Computed values

[r²SCAN+rVV10] cubic AgSe2 [Pa-3]: density = 6.51 g/cm³, energy above competing phases = -25 meV/atom, cohesive energy = 2.95 eV/atom, states at Fermi level = 0.49 per eV per atom